| crystal | symmetry | system | functional | remark | result |
|---|---|---|---|---|---|
| alpha-quartz SiO₂ | P3₂21, #154 | Hᵢ-P(Si) complex, total magnetic moment 1 μB for q = +1 and 0 μB for q = 0, metastable configuration at q = +1 | r2SCAN | one charge is never the lowest (negative U); this method missed its lab check | (0/+1) thermodynamic transition level above the valence band edge 1.72 eV; (0/+1) thermodynamic transition level below the conduction band edge 4.89 eV |
| clean α-Al₂O₃(0001) surface | - | etch step SF6(g) → 3 F (each on 1 Al) + SF3 (near the surface, with no covalent bond to it), where the SF3 is held as a cation (SF6 breaking its S-F bond), cell area 1.37 nm² | HSE06-D3(BJ)//r²SCAN+rVV10 | not checked against measurements; a spin crossing wasn't calculated; the saddle may be that of another motion | intrinsic activation energy (relative to the adsorbed reactant) 1.64 eV; ΔETS (relative to the separated reactants) 1.22 eV; backward reaction barrier 2.59 eV; overall energy barrier (largest energy rise from any state to any later state) 1.64 eV |
| reaction Si2Cl6* → 2 SiCl3* on Si-terminated PtSi(011) (axes b < a < c) precovered with 5.7 Cl per nm² | - | A = 1.58 nm² | r²SCAN+rVV10//rev-vdW-DF2 | the same calculation in rev-vdW-DF2 missed its lab check on clean surfaces' barriers; the layer rearranges into a higher form than its reference, and a lower one may exist; a lower path, on which other bonds change too, may exist | ETS − E(gas-phase reactant) 3.62 eV |
| a-InGaZnO (In:Ga:Zn = 2:1:3) | - | Zn atom (bonded to 5 O at 2.03 to 2.19 Å), defect-free, melt-quenched sample 6 | LAK on r²SCAN geometries | such values missed their lab check; a learned potential made the glass | QCC C_Q for Zn-67 17.0 MHz |
| V_Ga-H complex near the interface of Si₃N₄ on polar Al₀.₂₅Ga₀.₇₅N faces | - | 3.2 Å from interface 1 on the Al₀.₂₅Ga₀.₇₅N side, metal-face Al₀.₂₅Ga₀.₇₅N(0001) in contact with Si₃N₄ | TASK | one site in one model; a broken-symmetry spin state; the same calculation in HSE06 missed its lab check | +1/0 trap level above the Al₀.₂₅Ga₀.₇₅N valence band edge 0.28 eV |
| a single Cl adatom on bare InAs(110) | - | - | PBEsol | the same calculation in r2SCAN+rVV10 missed its lab check on barriers | lowest hopping diffusion barrier 0.292 eV; Ea for hopping along the second-fastest diffusion direction 0.791 eV |
| Pt | Fm-3m, #225 | Cr solute substituting for Pt at the 60° dislocation with Burgers vector 1/2⟨110⟩, b = 1/2⟨110⟩, line direction ⟨110⟩, slip plane (111), defect spacing of 8.3 Å along the line | PBEsol | - | nearest-neighbor distance of Cr in the bulk 2.72 angstrom; q_Löwdin(Cr), bulk 0.42 e; Hirshfeld moment on the Cr atom in the bulk crystal 2.24 Bohr magnetons |
| Si vacancy-H complex in the near-interface region of SiO₂ on polar faces of 4H-SiC | - | 0.7 Å from the SiO₂/4H-SiC(0001) Si-face interface (interface 1), on the 4H-SiC side | HSE06 | one site in one model; the defect moves or rebonds away from this site; includes a wider rearrangement of the stack; not checked against measurements | Eb(H) at constant q = 0 (vs. free H atom, Eb > 0 means bound) 3.40 eV; energy released on binding a free H atom with the Fermi level in the middle of the 4H-SiC band gap 2.74 eV |
| 4H-SiC | P63mc | S on C's site next to a vacancy of C, in its lowest form at each charge | r2SCAN | not checked against measurements | defect relaxation volume in charge state +2 at EF = E_VBM 8.3 Å^3; defect relaxation volume in charge state +2 at EF = E_CBM 9.1 Å^3; slope of defect formation energy vs. (001) biaxial tensile strain, charge state +2, Fermi level at VBM -169 meV/%; strain derivative of the defect formation energy for uniaxial stress along [100] (tensile strain positive), charge state +2, EF at the VBM, minimum over defect orientations -82 meV/%; max ∂E_form/∂ε for [100] uniaxial stress, tension positive, maximum taken over orientations, charge state q = +2, εF = VBM -40 meV/% |
| insertion reaction NbF₅ + SiHCl → Nb(SiHClF)F₄ in the gas phase | - | - | PW6B95-D3(BJ)//ωB97X-D3(BJ) | the same calculation in ωB97M-V missed its lab check on transition metals' reaction enthalpies | enthalpy change of the reaction at 298 K -166.3 kJ/mol |
| Hf1 O2 | Pca2₁, #29 | V(O)-Y(Hf) complex, charge +2, spin 1/2, on the O site with 3 Hf at a mean 2.10 Å, about C1 symmetry, nucleus: Hf with 7 O at 2.01 to 2.25 Å, 3.09 Å from the atom with the most spin | DD-PBE0 on HSE06 geometries | the electron may be partly the host's own | ∫(ρ↑ − ρ↓) dV over the atom's Voronoi cell -0.006 electrons |
| the reaction CH2CHCH* → C2H2* + CH2* on Al-terminated Ni2Al3(10-11) | - | - | r²SCAN+rVV10//rev-vdW-DF2 | the same calculation in rev-vdW-DF2 missed its lab check | reaction barrier measured from the adsorbed reactant 1.10 eV |
| extra cadmium atom in porous organosilicate glass (SiCOH) with a 2:3 methyl-to-Si ratio | - | charge state q = 0, lowest-energy site per supercell, averaged over supercells | PBEsol on r²SCAN geometries | not checked against measurements; the glass is a bond-switching model | solution energy with respect to elemental bulk Cd 1.12 eV; solution energy referenced to the isolated Cd atom -0.07 eV |
| HCOOH* dissociation into HCO* and OH* on Mo(321) with 9.0 preadsorbed CO per nm² | - | A = 1.11 nm² | harmonic transition-state theory on r²SCAN+rVV10//rev-vdW-DF2 | the same calculation in rev-vdW-DF2 missed its lab check on clean surfaces' barriers; the surface itself rearranges; the layer has a lower arrangement that the search missed; the barrier may be too high, as the path starts above the reactants' lowest state; the layer rearranges into a higher form than its reference, and a lower one may exist; the search may have missed a lower arrangement of the layer | 200 °C forward rate constant, log10(k/s⁻¹) 8.2; 300 °C forward rate constant, log10(k/s⁻¹) 8.9; 400 °C forward rate constant, log10(k/s⁻¹) 9.4 |
| Ni in place of one Ti atom 4.5 Å below the Ti(0001) surface | - | - | BEEF-vdW on rescaled rev-vdW-DF2 geometries | the same calculation in rev-vdW-DF2 missed its lab check on pure metals; magnetic, but relaxed without spin | E_f(Ni_Ti) referenced to solid Ti and FM bulk Ni -0.20 eV |
| gaseous NiH(GeH3)Cl2 | - | - | ωB97M-V//ωB97X-D3(BJ) | spin-contaminated; a species has a lower, rearranged form | triplet energy relative to the singlet state 9.2 kJ/mol |